{"compound": "Mg3Zn3S4Te2", "space_group": "P3m1", "method": "DFT (r2SCAN)", "remark": "without LO-TO splitting", "highest zone-center phonon [cm-1]": 403}
{"compound": "NaYO2", "space_group": "P6_3/mmc", "system": "+2% uniaxial strain along [11-20], other dimensions held", "method": "hybrid DFT (HSE06)", "computed smallest direct gap [eV]": 5.461, "energy relative to the unstrained cell [meV/atom]": 3.876, "uniaxial stress, positive in tension [GPa]": 4.345}
{"compound": "Mg6TeS5", "space_group": "P31m", "method": "PET-OMat-S (machine-learned potential)", "shear modulus (Hill average) [GPa]": 17.57, "Young's modulus (Hill average) [GPa]": 47.15, "highest zone-centre vibration of the computed cell [cm⁻¹]": 344.3, "energy of mixing from MgTe and MgS in the P63mc structure [meV/atom]": 16.58, "Poisson's ratio (Hill average)": 0.342, "longitudinal speed of sound in a polycrystal [km/s]": 5.483}
{"compound": "HfMo", "space_group": "Fd-3m", "method": "hybrid DFT (HSE06)", "volume [Å³/atom]": 18.0}